DFT results

NbV/a-SiO$_{2}$ gate stack / DFT (r2SCAN) (remark: a learned potential made the glass) / effective work function (EWF): 3.907 eV / work function Φ of the detached electrode: 3.866 eV
orthorhombic SrCaGe(001)/cubic GaP(100) interface / r²SCAN+rVV10 / shortest interatomic distance across the interface: 2.30 Å / interface dipole potential step ΔV: -3.19 eV
tetragonal Ni$_{3}$P(110)/cubic BeS(110) interface / r²SCAN+rVV10 / shortest interatomic distance across the interface: 2.23 Å / interface dipole potential step ΔV: 0.03 eV
P63/mmc Ti(0001) on I4/mmm Pt2Si(101) / r²SCAN+rVV10 / ideal work of separation: 4.31 J m⁻² / shortest interatomic distance across the interface: 2.45 Å / contact potential difference Φ(Ti) − Φ(Pt$_{2}$Si): -0.39 eV
tetragonal Ni$_{3}$P(101)/orthorhombic SrCaSi(100) interface / r²SCAN+rVV10 (remark: this method failed a lab check: work of separation) / ideal work of separation: 1.97 J m⁻²
amorphous Hf0.8B0.2O1.38N0.35 on GaN / DFT (r2SCAN) (remark: a learned potential made the glass) / density ρ of the insulating film: 8.319 g/cm3 / electronic contribution to the insulator's dielectric constant: 4.376
In in place of Ge or Si at the interface of Si0.75Ge0.25 on Si(001), 0.84×10¹⁴ per cm² / DFT (r2SCAN) (remark: the alloy is an ordered stand-in) / E$_{seg}$ (from bulk Si): -0.11 eV / segregation energy E$_{seg}$ from the Si$_{0.75}$Ge$_{0.25}$ interior: 0.06 eV
body-centered cubic Mo(100)/tetragonal Ba$_{3}$SiO$_{5}$(001) interface / r²SCAN+rVV10 (remark: this method failed a lab check: work of separation) / ideal work of separation: 1.41 J m⁻²